{"formula": "amorphous Ga-Zn oxide (Ga:Zn = 5:1)", "case": "Ga atom (bonded to 4 O; 3.57 Å from the defect) at interstitial H (charge -1; as a hydroxyl; nearest metals Ga at 2.4 Å, Ga at 2.6 Å, Zn at 2.7 Å, Ga at 3.0 Å and Ga at 3.2 Å)", "xc": "DFT-r2SCAN", "remark": "such values missed their lab check; a learned potential made the glass; metals trap two of the electrons; includes a lasting rearrangement of the glass", "⁷¹Ga quadrupolar coupling constant C_Q [MHz]": -17.7, "ηQ": 0.86}